First-principles data

NiIrMo₂ in No. 123 by GGA-PBEsol => elastic constant C13 225.8 GPa, elastic constant C33 468.7 GPa, elastic constant C44 185.5 GPa, Drude plasma energy ħω_p averaged over directions 6.112 eV, basal-plane Drude plasma energy ħω_p 6.515 eV, intraband plasma frequency ωp (E ∥ c) 5.214 eV
SnHfTe₄ in No. 12 by rVV10 (remark: without LO-TO splitting) => highest Γ-point phonon frequency 156 cm-1
Sn₂Pd in No. 225, uniaxial strain ∥ [001]: -3% by revTPSS => electronic density of states near the Fermi level (within about 0.2 eV) 0.386 states/eV per atom, Fermi-surface average of vF 9.460 10⁵ m/s, applied uniaxial stress (σ > 0 for tension) -1.795 GPa
Hg₃CdS₂Te₂ in No. 38 by GGA-PBEsol => G_Hill 12.89 GPa, modulus of elasticity (Hill average) 35.56 GPa, νH 0.380, longitudinal sound speed in the polycrystalline material 3.029 km/s, transverse sound velocity vt of the polycrystalline aggregate 1.333 km/s, θD from the mean sound velocity 144.9 K